DFT results

Ni2TbSi2 in I4/mmm, #139, Ga-on-Si substitution (GaSi), 1 in 10 by PET-OMat-S (machine-learned potential) -> energy of substitution 0.77 eV
Mo4V3 in R-3, #148, Re-on-Mo substitution (Re_Mo) (next to 2 Mo and 6 V), 1 in 16 by MS1 (remark: doubtful: it includes the strain energy of another functional's geometry) -> energy of substitution -0.63 eV
GaHf2C in P6_3/mmc, #194, In-on-Ga substitution (InGa), 1 in 8 by r²SCAN+SOC (remark: doubtful: it includes the strain energy of another functional's geometry) -> energy of substitution 0.28 eV
Cr4TaTi in F-43m, #216, Hf-on-Ti substitution (HfTi), 1 in 4 by SevenNet-l3i5 (machine-learned potential) -> energy of substitution 0.09 eV